Simulation summary

With DFT-HSE06, we obtain for the Si-Ca pair (Si_Al–Ca_Al) in alpha-Al2O3 (charge -1, spin 1/2, about C1 symmetry, nucleus: O with 3 Al at 1.80 to 1.94 Å, 2.36 Å from the atom with the most spin) (remark: this charge is never the stable one) an isotropic hyperfine parameter a for ¹⁷O of -105 MHz, an anisotropic part b of the ¹⁷O hyperfine interaction (A∥ = a_iso + 2b) of -11.8 MHz, a nuclear quadrupole coupling constant of ¹⁷O of 2.29 MHz, a nuclear quadrupole coupling asymmetry η of 0.75, a net spin within the atom's Voronoi cell of 0.088 electrons and a PAW-sphere s spin population of the atom of 0.011 electrons.
Calculations on Pt at the Zr position in m-ZrO2 (charge -1, spin 1/2, about C1 symmetry, nucleus: O with 3 Zr at 2.08 to 2.19 Å and 1 Pt at 2.29 Å, 2.29 Å from the atom with the most spin) with DFT-HSE06 (remark: this charge is never the stable one) yield an isotropic hyperfine parameter a for ¹⁷O of -95.5 MHz, an anisotropic part b of the ¹⁷O hyperfine interaction (A∥ = a_iso + 2b) of -16.3 MHz, a nuclear quadrupole coupling constant of ¹⁷O of -2.39 MHz, a nuclear quadrupole coupling asymmetry η of 0.16, a net spin within the atom's Voronoi cell of 0.112 electrons and a PAW-sphere s spin population of the atom of 0.011 electrons.
With r2SCAN on HSE06 geometries, we obtain for Ca on Hf's site in monoclinic HfO2 in P21/c (charge -1, spin 1/2, about C1 symmetry, nucleus: O with 3 Hf at 2.04 to 2.16 Å, 2.65 Å from the atom with the most spin) (remark: this charge is never the stable one; in a test radical the isotropic part was over 25% off the all-electron value) an isotropic hyperfine parameter a for ¹⁷O of -17.7 MHz and an anisotropic part b of the ¹⁷O hyperfine interaction (A∥ = a_iso + 2b) of -16.4 MHz.